cubic TiV2O7 (titanium vanadium oxide) in #205 was studied in r2SCAN+U, where its energy of formation equals -2.61 eV per atom.
cubic protactinium dioxide (PaO2) in #225 was studied in DFT-r2SCAN, where its energy of formation equals -3.83 eV per atom.
Within DFT-r2SCAN, Fe3Rh4Ga in P4/mmm is found to have an energy of formation of -0.39 eV per atom.
Measurements on NiTe (P63/mmc) find a formation enthalpy of -38 kJ/mol (298 K). hexagonal nickel(II) telluride (spin polarization neglected) was studied in DFT-r2SCAN, where its energy of formation equals -0.15 eV per atom.
Ruddlesden–Popper Ba3Zr2O7 was studied in DFT-r2SCAN, where its energy of formation equals -3.47 eV per atom.
Within DFT-r2SCAN, Fe3PbSi2 in P6/mmm is found to have an energy of formation of 0.07 eV per atom.
Within r2SCAN+rVV10, Ni2GaGe in P21 is found to have an energy of formation of -0.30 eV per atom.
Within r2SCAN+U, Fe32O35 in P1 is found to have an energy of formation of -1.46 eV per atom.
Within r2SCAN+rVV10, monoclinic PbSe3 (lead selenide) in #11 is found to have an energy of formation of -0.24 eV per atom.
triclinic intermetallic Ti3MoGa2 in #1 (spin polarization neglected) was studied in DFT-r2SCAN, where its energy of formation equals -0.23 eV per atom.
Y2PdSn in P21/m was studied in r2SCAN+rVV10, where its energy of formation equals -0.91 eV per atom.
tetragonal AgCuZnSnTe4 in #82 was studied in DFT-r2SCAN, where its energy of formation equals -0.26 eV per atom.
In the lab, UO2(OH)2 (Pbca) shows a formation enthalpy of -1533.8 kJ/mol (β, orthorhombic, 298.15 K). UO2(OH)2 in Pbca was studied in r2SCAN+rVV10, where its energy of formation equals -2.31 eV per atom.
trigonal Mg2CdO3 (magnesium cadmium oxide) in #164 was studied in DFT-HSE06, where its energy of formation equals -2.16 eV per atom.
Within DFT-r2SCAN, Ba2HgTeO6 in C2/m is found to have an energy of formation of -1.93 eV per atom.
Within DFT-HSE06, rhombohedral MgCr3VS8 (magnesium chromium vanadium sulfide) in #160 is found to have an energy of formation of -1.04 eV per atom.
cubic potassium magnesium chloride (KMgCl3) in #221 was studied in r2SCAN+rVV10, where its energy of formation equals -2.27 eV per atom.
Within DFT-r2SCAN, SrTeO3 in P21/m is found to have an energy of formation of -2.08 eV per atom.
Within r2SCAN+U+rVV10, NaCuNi2F7 in C2/c is found to have an energy of formation of -2.28 eV per atom.
In the lab, LiNbO3 (R3c) shows a formation enthalpy of -1338 kJ/mol. ferroelectric LiNbO3 in R3c was studied in DFT-HSE06, where its energy of formation equals -2.66 eV per atom.
hexagonal intermetallic TcRu in #187 was studied in DFT-r2SCAN, where its energy of formation equals -0.07 eV per atom.
Within r2SCAN+rVV10, cubic Hg3CdS4 (mercury cadmium sulfide) in #215 is found to have an energy of formation of -0.34 eV per atom.
Within HSE06+D3, triclinic C11H15BF2 in #2 is found to have an energy of formation of -0.38 eV per atom.
Within DFT-r2SCAN, tetragonal La2PbH2 (lanthanum lead hydride) in #139 is found to have an energy of formation of -0.81 eV per atom.